Computed values

monoclinic ordered Ge₀.₃₇₅Si₀.₆₂₅ (Cm, #8) (-1.5% uniaxial strain along [100]) was studied in Tersoff (force field) (remark: without LO-TO splitting), where its highest Γ-point phonon frequency equals 518 cm⁻¹.
α-Si₃N₄ (-1% biaxial strain in the (11-20) plane) was studied in MACE-MPA-0 (machine-learned potential), where its strain-induced change in total energy equals 3.124 meV per atom and its mean in-plane stress (negative in compression) equals -4.748 GPa.